Calculated properties

| crystal | space group | case | method | remark | result |
|---|---|---|---|---|---|
| monoclinic Ba$_{2}$SiTe$_{4}$ | P2$_{1}$/m | (010) surface plane, top layer Te, then Ba$_{2}$SiTe$_{2}$ | r2SCAN+rVV10 | - | surface formation energy 0.37 J/m2 |
| orthorhombic LaYO3 | Pnma | Zr on La's site | r2SCAN with HSE06 band edges | - | (+1/0) thermodynamic transition level above the valence band edge 4.95 eV; (+1/0) thermodynamic transition level below the conduction band edge 1.36 eV; (0/−1) thermodynamic transition level above the valence band edge 4.96 eV; (0/−1) thermodynamic transition level below the conduction band edge 1.35 eV; (−1/−2) thermodynamic transition level above the valence band edge 5.11 eV; (−1/−2) thermodynamic transition level below the conduction band edge 1.20 eV |
| monoclinic C$_{12}$H$_{8}$Ca$_{2}$O$_{6}$ | P2$_{1}$/c | (011) surface plane, top layer O (out of HO), then H, H (out of HO) and O, from the bulk band edges | r2SCAN+rVV10 | - | conduction band minimum below the vacuum level 2.92 eV |
| Tb2RuB6 | Pbam | (100) surface, ending in Tb (out of TbB) over B and TbB and, on the other side, ending in B over B (out of TbB) and B | r2SCAN meta-GGA | - | mean surface energy γ 2.78 J/m2; half the trace of the mean surface stress tensor (tensile positive) 1.8 N/m |
| tetragonal lanthanum sulfofluoride | P4/nmm | (100) surface plane, top layer half a plane of LaSF, then LaSF, from the bulk band edges | HSE06 hybrid DFT | - | conduction band minimum below the vacuum level 3.66 eV |
| tetragonal Ta$_{5}$Ge$_{3}$ | I4/mcm | neutral Ge vacancy, site 4a at 0 0 0.25, Ge-rich | r2SCAN meta-GGA | - | formation energy of the unrelaxed defect 2.52 eV; ΔM$_{tot}$ 0.0 Bohr magnetons |
| monoclinic lanthanum orthotantalate | - | (012) surface plane, top layer O, then 2 O | r2SCAN meta-GGA | - | perpendicular relaxation of the outermost oxygen atoms away from the slab's central plane -0.23 Å |
| monoclinic Sr$_{2}$P$_{2}$S$_{6}$ | P2$_{1}$/c | (011) surface plane, top layer SrS, then 2 S, from the bulk band edges | r2SCAN meta-GGA | - | conduction band minimum below the vacuum level 2.18 eV |
| orthorhombic diiridium trisulfide | Pbcn | Ir vacancy, in the growth that favours it most | r2SCAN with HSE06 band edges | further charges may be stable | ΔE$_{f}$(q = -2) with the Fermi energy at the VBM 3.94 eV; ΔE$_{f}$(q = -3) with the Fermi energy at the VBM 4.47 eV |
| CaMgAg | Pnma | (100) surface, ending in Ag over Mg | r2SCAN meta-GGA | - | work function φ 3.61 eV |
| bixbyite In2O3 | Ia-3 | Si on In's site next to interstitial F | PBE0 | the host may rearrange around Si_In–F_i(+1); Si_In–F_i(0) is lower with its parts further apart; Si_In–F_i can rearrange into a lower defect | (+1/0) thermodynamic transition level above the valence band edge 1.85 eV |
| rhombohedral KLaTe$_{2}$ | R$\bar{3}$m | substitutional Sb on the Te site, in the growth that favours it most | r2SCAN+rVV10 with HSE06 band edges | - | ΔE$_{f}$(q = +3) with the Fermi energy at the VBM 0.57 eV; ΔE$_{f}$(q = 0) with the Fermi energy at the VBM 0.98 eV; ΔE$_{f}$(q = -1) with the Fermi energy at the VBM 2.00 eV |
| tetragonal BaSr$_{2}$GaO$_{4}$F | I4/mcm | Ga vacancy | r2SCAN with HSE06 band edges | - | unpaired electron number in the q = +3 state 0.00; unpaired electron number in the q = +2 state 1; unpaired electron number in the q = +1 state 0.00; unpaired electron number in the q = 0 state 1; unpaired electron number in the q = -2 state 1; unpaired electron number in the q = -3 state 0.00 |
| monoclinic Ba$_{2}$Cu$_{2}$Cd$_{2}$S$_{5}$ | C2/m | (001) surface plane, top layer half a plane of S, then S and Ba | r2SCAN meta-GGA | - | perpendicular relaxation of the outermost sulfur atoms away from the slab's central plane 0.07 Å |
| pre-perovskite lead(II) titanate | I4/m | substitutional Ho on the Pb site | HSE06 hybrid DFT | further charges may be stable; 4f levels left out | (+1/0) thermodynamic transition level above the valence band edge 3.40 eV; (+1/0) thermodynamic transition level below the conduction band edge 0.11 eV |
| Mg3BN3 | P63/mmc | N vacancy, site 2c at 1/3 2/3 0.25 | r2SCAN with HSE06 band edges | further charges may be stable | (+2/+1) thermodynamic transition level above the valence band edge 0.35 eV; (+2/+1) thermodynamic transition level below the conduction band edge 2.18 eV; (+1/0) thermodynamic transition level below the conduction band edge 0.07 eV |
| Mg2B2O5 | P-1 | N on O's site, site 2i at 0.06 0.86 0.3, in the growth that favours it most | r2SCAN with HSE06 band edges | - | defect formation energy E^f for a mid-gap Fermi level 1.59 eV |
| trigonal AgAs$_{2}$Br | P3m1 | - | r2SCAN+rVV10 | - | repeat distance per layer in the bulk 8.13 Å; min. interlayer contact length 3.43 Å |
| InSCl | P21/c | - | r2SCAN+rVV10 | - | formation energy from the elements -1.08 eV atom⁻¹ |
| Cd$_{0.875}$Cr$_{0.125}$Se | P6$_{3}$mc | random substitutional alloy | HSE06 hybrid DFT | - | calculated band gap E$_{g}$ 1.14 eV |
| monoclinic CoInTiS$_{3}$ | P2$_{1}$/m | (10$\bar{1}$) surface plane, top layer In, then S, from the bulk band edges | r2SCAN meta-GGA | - | conduction band minimum below the vacuum level 4.02 eV |
| orthorhombic SrAuZn$_{2}$Al | Imm2 | (112) surface plane, top layer Au, then SrZnAl and, on the other side, top layer Zn, then SrZnAl | r2SCAN meta-GGA | - | mean surface energy γ 0.84 J/m2; half the trace of the mean surface stress tensor (tensile positive) 0.6 N/m |
| CsLiCdP2O7 | Pmc21 | (110) surface, ending in 2 Cs over O | r2SCAN meta-GGA | - | perpendicular relaxation of the outermost cesium atoms away from the slab's central plane -0.23 Å |
| CuHg2InSe4 | Cm | (100) surface, ending in 1.5 Hg (out of 2 Hg) over Se and, on the other side, ending in 0.5 Hg (out of 2 Hg) over 2 Se | r2SCAN+rVV10 | - | mean surface energy γ 0.53 J/m2; half the trace of the mean surface stress tensor (tensile positive) 0.8 N/m |
| monoclinic PdGeSeS$_{2}$ | C2/m | Se on the S site, site 4i at 0.13 0 0.96, in the growth that favours it most | r2SCAN+rVV10 with HSE06 band edges | - | ΔE$_{f}$(q = 0) with the Fermi energy at the VBM -0.07 eV |
| olivine-type Mg$_{2}$SnS$_{4}$ | - | Sn on the Mg site, site 4a at 0 0 0, in the growth that favours it most | r2SCAN with HSE06 band edges | further charges may be stable | defect formation energy E^f for a mid-gap Fermi level 0.79 eV |
| triclinic NaAu(CN$_{3}$S$_{2}$)$_{2}$·3H$_{2}$O | P$\bar{1}$ | (001) surface plane, top layer H, then O | r2SCAN+rVV10 | - | surface formation energy 0.26 J/m2 |
| rhombohedral Ba$_{2}$NF | R$\bar{3}$m | neutral N vacancy, N-rich | r2SCAN meta-GGA | - | formation energy of the unrelaxed defect 2.70 eV |
| orthorhombic La$_{3}$ScO$_{6}$ | Cmc2$_{1}$ | neutral O vacancy, site 4a at 0 0.46 0.73, O-rich | r2SCAN meta-GGA | - | E$_{f}$ 6.65 eV |
| rhombohedral AuCrS₂ | R3̄m | - | r2SCAN meta-GGA | - | total magnetic moment per atom 0.00 μB/atom |
| Ba2TiSnO6 | Fm-3m | K on Ba's site | r2SCAN with HSE06 band edges | further charges may be stable | (0/−1) thermodynamic transition level above the valence band edge 0.46 eV; (0/−1) thermodynamic transition level below the conduction band edge 4.02 eV |
| Cu$_{0.75}$Ag$_{0.25}$AlSe$_{2}$ | I$\bar{4}$2d | random substitutional alloy | HSE06 hybrid DFT | - | calculated E$_{gap}$ with SO coupling 2.21 eV; calculated band-gap bowing 0.32 eV |